Simulation summary

[r2SCAN+rVV10 with HSE06 band edges] α-B6O(0001) grown on orthorhombic Si2N2O(110): valence offset (film less substrate) = 0.59 eV, conduction offset (film less substrate) = -3.25 eV
[r2SCAN+rVV10 with HSE06 band edges] cubic BeSe(110) grown on Ruddlesden-Popper Ca3Ti2O7(100): valence offset (film less substrate) = 2.14 eV, conduction offset (film less substrate) = 1.45 eV
[DFT-HSE06] F-43m BeTe(110) on F-43m AlAs(110): valence offset (film less substrate) = 0.29 eV
[r2SCAN+rVV10 with HSE06 band edges] β-BaB2O4(11-20) grown on cubic SrCl2(111): valence offset (film less substrate) = -0.40 eV, conduction offset (film less substrate) = -0.32 eV
[r2SCAN+rVV10 with HSE06 band edges] R3c LiNbO3(11-20) on R-3 ZnSnF6(11-20): valence offset (film less substrate) = 1.57 eV, conduction offset (film less substrate) = 0.28 eV
[r2SCAN+rVV10 with HSE06 band edges] hexagonal CuAlO2(10-10) grown on cubic Ge(100): valence offset (film less substrate) = -1.97 eV, conduction offset (film less substrate) = 0.87 eV
[r2SCAN+rVV10 with HSE06 band edges] I41/amd TbPO4(100) on I41/amd HfSiO4(100) (remark: 4f levels left out): valence offset (film less substrate) = -0.23 eV, conduction offset (film less substrate) = 0.39 eV
[r2SCAN+rVV10 with HSE06 band edges] Pm-3m Mg3NF3(100) on I4/mmm Ba2ZrO4(001): valence offset (film less substrate) = 0.04 eV, conduction offset (film less substrate) = 0.92 eV
[r2SCAN+rVV10 with HSE06 band edges] rhombohedral RbYS2(11-20) grown on monoclinic SrGeO3(11-1): valence offset (film less substrate) = 2.18 eV, conduction offset (film less substrate) = 0.14 eV
[r2SCAN+rVV10 with HSE06 band edges] monoclinic HfSe3(101) grown on tetragonal Pr2O2Te(101) (remark: 4f levels left out): valence offset (film less substrate) = -0.20 eV, conduction offset (film less substrate) = -1.62 eV
[r2SCAN+rVV10 with HSE06 band edges] cubic CdS(100) grown on hexagonal MoTe2(0001): valence offset (film less substrate) = -0.69 eV, conduction offset (film less substrate) = 0.21 eV [experiment: the interface of MoTe2 with CdS (wurtzite): valence band offset = 0.9 eV (MoTe2's edge is the higher, textured CdS(0001) film on MoTe2(0001), photoemission)]
[r2SCAN+rVV10 with HSE06 band edges] tetragonal PbF4(001) grown on orthorhombic BaBr2(100): valence offset (film less substrate) = -2.83 eV, conduction offset (film less substrate) = -4.26 eV